With PBE, we obtain for Ba2Lu2O4Te (P-1) a V/N of 22.5 Å3/atom. Calculations on LiNdSe2 (P-3m1) with HSE06 (remark: 4f levels left out) yield a calculated band gap of 2.13 eV.